| Compound | Symmetry | Functional | Directionally averaged hole effective mass (harmonic mean) [m_0] |
|---|---|---|---|
| InAlSSe | Pm | r²SCAN+rVV10 | 0.507 |
| ZnSiN2 | R-3m | rMS-RPBEl | 0.657 |